| Formula | Symmetry | System | Method | Remark | Result |
|---|---|---|---|---|---|
| V$_{2}$Al$_{3}$ | P4$_{1}$32 | (110) slab, 9.4 Å slab | r2SCAN+rVV10 | - | work function φ 4.33 eV |
| CaIrP | - | (100)-cut slab, thickness: approx. 8 Å, indexing: ordered cell, substitution: Sr for outermost Ca | PBEsol | - | mean NN distance 2.474 Å; distance between the outermost atomic planes 6.814 Å; substituent–host NN distance in the slab 2.923 Å |
| Sc$_{5}$RhGa$_{4}$ | P4/mmm | - | PBEsol | - | formation enthalpy -0.72 eV atom⁻¹ |
| Cu$_{4}$Hg$_{2}$PbGeS$_{6}$Se$_{2}$ | Cm | - | MACE-MPA-0 (machine-learned potential) | - | polycrystalline transverse sound velocity 1.679 km/s; θ$_{D}$ from the mean sound velocity 199.3 K |
| HfV$_{6}$Ga$_{6}$ | Immm | neutral v$_{Ga}$ defect (7-fold site), 26-atom supercell | r2SCAN | - | density of states within about 0.4 eV of the Fermi energy 0.791 states/eV per atom |
| ScAu$_{8}$Ag$_{2}$ | C2/m | - | PET-MAD-S 1.6 (machine-learned potential) | - | lowest q = 0 optical phonon frequency ν$_{opt}$ (minus sign if imaginary) 51.49 cm^-1 |
| YbZn$_{2}$As$_{2}$ | P-3m1 | (11-20) slab, 4.1 Å slab | r2SCAN | doubtful | calculated direct band gap 0.597 eV |
| AgCuF6 | R-3 | (10-10) surface, 4.5 Å film | r2SCAN+rVV10 | - | electron affinity 8.33 eV |